{"compound": "vanadium(IV) oxide", "system": "(100)-oriented slab, approximately 9 Å thick", "method": "DFT (PBEsol)", "magnetic moment [μB/atom]": 0.33}
{"compound": "MnPd2Li", "space_group": "Fm-3m, cubic", "system": "(110) surface, d_slab = 6.4 Å", "method": "DFT (PBEsol)", "magnetic moment [μB/atom]": 1.13}
{"compound": "ordered FeS0.5Te0.5", "space_group": "P21/m, monoclinic", "method": "PBE+D3(BJ)", "remark": "doubtful", "magnetic moment [μB/atom]": 0.25}
{"compound": "rutile-type chromium(IV) oxide", "system": "(001) surface, d_slab = 7.3 Å", "method": "DFT (PBE)", "magnetic moment [μB/atom]": 0.67}
{"compound": "MnZn", "space_group": "Pm-3m, cubic", "system": "(110) surface, d_slab = 10.4 Å", "method": "DFT (PBEsol)", "magnetic moment [μB/atom]": 1.57}
{"compound": "VCo2Sn", "space_group": "Fm-3m, cubic", "method": "PW91", "magnetic moment [μB/atom]": 0.74, "experiment": "saturation moment per atom = 0.302 μB (L2_1 Heusler)"}
{"compound": "AlVSe2S2", "space_group": "Pm", "system": "sheet, 2 layers", "method": "PBE+D3(BJ)", "magnetic moment [μB/atom]": 0.06}
{"compound": "MnP2GeSe6", "space_group": "C2, monoclinic", "system": "2D slab, 2 ML", "method": "DFT (PBE)", "magnetic moment [μB/atom]": 0.50}
{"compound": "platinum monosilicide", "system": "(010)-oriented slab, roughly 7 Å in thickness, outermost Pt sites occupied by Co", "method": "DFT-LDA", "magnetic moment [μB/atom]": 0.00}
{"compound": "cobalt metal", "space_group": "Fm-3m, cubic", "system": "(111) surface, d_slab = 10.2 Å", "method": "DFT (PBE)", "magnetic moment [μB/atom]": 1.67}
{"compound": "Co3NiSi2", "space_group": "Pm, monoclinic", "method": "DFT (PBEsol)", "magnetic moment [μB/atom]": 0.14}
{"compound": "Co4AlFe3", "space_group": "Im-3m", "method": "DFT (PBE)", "magnetic moment [μB/atom]": 1.76}
{"compound": "RhCo", "space_group": "P-6m2", "method": "r²SCAN+rVV10", "magnetic moment [μB/atom]": 1.34}
{"compound": "rock salt nickelous oxide", "system": "(110) surface, d_slab = 4.5 Å", "method": "DFT (PBE)", "remark": "not the ground state; doubtful", "magnetic moment [μB/atom]": 0.07}
{"compound": "RuCoCu2", "space_group": "P3m1, trigonal", "method": "DFT (r2SCAN)", "magnetic moment [μB/atom]": 0.55}
{"compound": "MnSb2F12", "space_group": "P-1, triclinic", "system": "2D slab, number of layers: 1", "method": "hybrid DFT (HSE06)", "magnetic moment [μB/atom]": 0.33}